Q: What does PBEsol on r²SCAN geometries give for solute Ga atoms in RuTi (space group Pm-3m) (chemical potentials bounded by the elemental phases or spontaneous vacancy formation, competing compounds not considered) (remark: the same calculation in r2SCAN missed its lab check; this route is in doubt)?
A: The activation energy for Ru-vacancy-mediated diffusion at equilibrium under Ru-rich conditions, referenced to the most stable site is 9.03 eV, the equilibrium activation energy Q for diffusion via Ti vacancies in the Ru-rich limit, measured from its lowest-energy site is 5.05 eV, the equilibrium activation energy Q for diffusion via Ru vacancies in the Ti-rich limit, measured from its lowest-energy site is 5.27 eV and the activation energy for Ti-vacancy-mediated diffusion at equilibrium under Ti-rich conditions, referenced to the most stable site is 7.33 eV.